Computed values

[r2SCAN, for the best-conducting or the mean polarisation] ZrNi4Zn [No. 216] (remark: above a zero of ε1 at 0.30 eV that is too damped to count): energy ħω_pl of the lowest plasma resonance (highest-conductivity or mean polarisation) = 14.85 eV
[r2SCAN, from the optical spectrum] YGe3 [Cmmm]: free-carrier plasma energy = 5.03 eV
[r2SCAN+rVV10] Cu2Be3Te4 [No. 6]: mean atomic volume = 21.5 Å³/atom
[r2SCAN+U] Y2Ni2O7 [No. 227]: density ρ = 5.73 g/cm³, E_compound − E_competing phases = 66 meV atom⁻¹